First-principles data

crystal & symmetry & theory & remark & mixing enthalpy with respect to C2/m Sr$_{5}$MgS$_{6}$ and C2/m Sr$_{5}$MgSe$_{6}$ [meV atom⁻¹] \\
\hline
Sr$_{5}$MgSe$_{4}$S$_{2}$ & No. 12 & PBEsol+D3(BJ) & doubtful: it includes the strain energy of another functional's geometry & 8.077 \\